With r2SCAN ΔSCF on HSE06 geometries, we obtain for a Si atom (bonded to 1 O at 1.74 Å and 2 Si at 2.42 to 2.43 Å; 0.0 Å from the defect's centre; 0.1 Å into the Si from the interface) at a Si dangling bond (backed by two Si and one O) (charge -1; 0.1 Å into the Si from the interface) in a stack of HfO$_{2}$/Si(001) interface (remark: atoms' shifts narrowly missed their lab check; one small model of the interface; the frozen core made Si's shifts 12% too large in test molecules) a core-level Si 2p binding-energy shift (relative to the mean line inside the Si without the defect) of -0.25 eV.
With PBEsol ΔSCF on HSE06 geometries, we obtain for a Si atom (bonded to 1 F at 1.58 Å and 3 O at 1.61 Å; bonded to the added F; 5.7 Å into the amorphous SiO2 from the other interface) at a Si dangling bond (backed by three O) with added F (charge 0; 5.6 Å into the amorphous SiO2 from the interface) in a stack of crystalline Si(001) with a nitrided SiO$_{2}$ overlayer (remark: atoms' shifts narrowly missed their lab check; one small model of the interface; the frozen core made Si's shifts 12% too large in test molecules; includes this model's interface dipole) a core-level Si 2p binding-energy shift (relative to the mean line inside the Si without the defect) of 4.15 eV, an initial-state part of the Si 2p shift (relative to the mean line inside the Si without the defect) of 1.74 eV and a final-state (screening) part of the Si 2p shift (relative to the mean line inside the Si without the defect) of 2.41 eV.